Simulation summary

Ti2La2SiO9 (C2/m) was studied in r2SCAN meta-GGA, where its calculated Kane energy of the transition across the least direct gap equals 0.00 eV.

Within r2SCAN meta-GGA, koechlinite (MoBi2O6) is found to have a calculated Kane energy of the transition across the least direct gap of 0.02 eV.

Cs6Lu8O18 (P-1) (gap: HSE06, wavelength: 589, thickness: 500) was studied in r2SCAN meta-GGA, where its calculated Kane energy of the transition across the least direct gap equals 0.10 eV.

Within r2SCAN+rVV10, TeSeO4 (Cc) (gap: HSE06, wavelength: 589, thickness: 500) is found to have a calculated Kane energy of the transition across the least direct gap of 2.06 eV.

Within r2SCAN meta-GGA, AlIrSi6 (R-3) (gap: HSE06, wavelength: 633, thickness: 500) is found to have a calculated Kane energy of the transition across the least direct gap of 0.70 eV.

AlGa3Sb4 (I-42m) was studied in r2SCAN+rVV10, where its calculated Kane energy of the transition across the least direct gap equals 14.02 eV.

Ti2ZrZn3N6 (P31m) (gap: HSE06, wavelength: 589, thickness: 500) was studied in r2SCAN meta-GGA, where its calculated Kane energy of the transition across the least direct gap equals 1.60 eV.

NbTaAg2O6 (R3) was studied in r2SCAN meta-GGA, where its calculated Kane energy of the transition across the least direct gap equals 0.27 eV.